{"formula": "clean monoclinic ZrO2(-111) surface", "case": "Br atom (in Br3Si; bonded to Si; one of 2 alike) of reacted SiBr4 (split into Br3Si (on O and Zr) and Br (on Zr)), coverage 0.75 × 10¹⁴ cm⁻²", "xc": "r²SCAN on r²SCAN+rVV10 geometries", "remark": "other products may be lower", "initial-state Bader charge of Br (no core hole) [e]": -0.65, "QTAIM charge of Br in the presence of the core hole, including the hole's charge [e]": 0.08, "adsorbate Bader electron gain in the core-hole state (overstates charge transfer)": 0.15, "CLS_max − CLS_min for Br 3d5/2 over like atoms (initial state) [eV]": 0.19}
{"formula": "WN", "sg": "Pm-3m, No. 221", "case": "bromine trapped by the nitrogen vacancy, 4 W and 8 N around the bromine atom", "xc": "DFT (r2SCAN)", "net Bader charge of bromine [e]": -0.66, "Br Bader volume [Å³]": 17.0}